Simulation summary

According to r²SCAN on HSE06 geometries, N substituting for O paired with N substituting for O in hexagonal La2O3 (charge -1, spin 1/2, on the O site with 6 La at a mean 2.73 Å and the O site with 4 La at a mean 2.39 Å, about Cs symmetry) (remark: this charge is never the stable one) has a summed spin population Σρ(La) of 0.04 electrons, a summed spin population Σρ(N) of 0.91 electrons and a summed spin population Σρ(O) of 0.06 electrons.